CaPdH2 in P4/mmm | r²SCAN | E$_{form}$: -0.61 eV per atom
BeInAlS4 in Pnma | r²SCAN | E$_{form}$: -1.06 eV per atom
Cs$_{2}$Ag$_{2}$GeTe$_{4}$ in Ibam | r2SCAN+rVV10 | E$_{form}$: -0.59 eV per atom
CaLa2Cu2O6 in I4/mmm | r²SCAN | E$_{form}$: -2.55 eV per atom
Fe$_{4}$BP in Pmc2$_{1}$ | r²SCAN | E$_{form}$: -0.21 eV per atom
LiMoF$_{4}$ in Cmmm | r²SCAN | E$_{form}$: -2.79 eV per atom
Lu$_{2}$Sc$_{2}$Co in Pbcm | PBEsol | E$_{form}$: -0.15 eV per atom
YPd$_{2}$Cu$_{3}$ in Imm2 | r²SCAN | E$_{form}$: -0.42 eV per atom
Mg$_{2}$Sb$_{2}$O$_{5}$ in C2/c | PBE | E$_{form}$: -1.89 eV per atom
Hf$_{2}$Ni$_{3}$Si$_{8}$ in Amm2 | r²SCAN | E$_{form}$: -0.41 eV per atom
Cs$_{5}$RbPdTe$_{2}$ in I-4m2 | PBE | E$_{form}$: -0.67 eV per atom
CaNiO$_{2}$ in R-3m | r²SCAN | E$_{form}$: -2.13 eV per atom
KCeS$_{2}$ in R-3m | r²SCAN | E$_{form}$: -2.16 eV per atom
LaAsTe in Pnma | r²SCAN | E$_{form}$: -1.50 eV per atom
Li5Ga2Al3O10 in R3m | r²SCAN | E$_{form}$: -2.62 eV per atom
PbS (lead monosulfide) in Ima2 | PBE | E$_{form}$: -0.41 eV per atom; vs expt.: PbS (Fm-3m): formation enthalpy = -100.4 kJ/mol (298 K)
Rb$_{4}$Pb$_{2}$Ti$_{3}$O$_{7}$ in P-1 | r²SCAN | E$_{form}$: -2.33 eV per atom
Cs2TlBiF6 in Fm-3m | PBE | E$_{form}$: -2.44 eV per atom
CH$_{4}$O$_{2}$Se in P-1 | PBE+D3 | E$_{form}$: -0.46 eV per atom
monoclinic Rb$_{2}$KScF$_{6}$ | r²SCAN | E$_{form}$: -3.57 eV per atom
Cs3K2NaSb2 in Pmn21 | PBE | E$_{form}$: -0.40 eV per atom
Na$_{2}$Fe$_{3}$SbO$_{8}$ in P4$_{3}$32 | r2SCAN+U | E$_{form}$: -1.74 eV per atom
K$_{2}$Be$_{5}$C$_{3}$N$_{8}$ in Pmm2 | r2SCAN+rVV10 | E$_{form}$: -0.78 eV per atom
CaHBr (calcium hydride bromide) in P4/nmm | r2SCAN+rVV10 | E$_{form}$: -1.55 eV per atom
Ga2IrO6 in P42/mnm | r²SCAN | E$_{form}$: -1.44 eV per atom
Sr2Pd2Ge in Fdd2 | r²SCAN | E$_{form}$: -0.76 eV per atom
Th$_{2}$ZrO$_{6}$ in Immm | r²SCAN | E$_{form}$: -3.95 eV per atom
KMnVO$_{4}$ in Pc | r2SCAN+U | E$_{form}$: -2.31 eV per atom
CrThOsO6 in P312 | r2SCAN+U | E$_{form}$: -2.53 eV per atom
Li$_{5}$TmMg$_{2}$Ir$_{2}$ in R-3m | r²SCAN | E$_{form}$: -0.29 eV per atom
SrRh2BeSi in I4mm | r²SCAN | E$_{form}$: -0.76 eV per atom
CsHfF5 in Pnma | r²SCAN | E$_{form}$: -3.84 eV per atom